Computed values

| crystal | space group | method | remark | ΔE_mix vs. Fm3̄m MgO and Fm3̄m MgSe [meV per atom] |
|---|---|---|---|---|
| Mg₄Se₃O | Pm3̄m, no. 221 | LAK | doubtful: the cell and its end members may not have kept one structure | 369.7 |